First-principles data

* AlGa2Sb3 (P3m1), P3m1 atomic arrangement with 17% mixed pairs: PBE+D4 volume per atom 29.1 Å³ per atom